Simulation summary

With SevenNet-0 (machine-learned potential), we obtain for Ga3In2As2Sb3 in R3m an average volume per atom of 29.9 Å³ per atom.
Calculations on In2PSb in P3m1 with GGA-PBEsol yield an elastic constant C44 of 19.50 GPa, a ν_VRH of 0.306, a HV (empirical estimate) of 3.468 GPa, an aggregate compressional wave velocity VP of 3.926 km s⁻¹, a polycrystalline shear wave velocity of 2.076 km s⁻¹ and a Debye temperature from elastic constants of 222.9 K.
Calculations on InAg2 in Cmcm ((001) in-plane biaxial strain of -1.5%) with SevenNet-0 (machine-learned potential) yield an average volume per atom of 19.5 Å³ per atom.
With HISS, we obtain for Ge4SSeTe2 in R3m (pressure: 6 GPa) an average volume per atom of 22.0 Å³ per atom.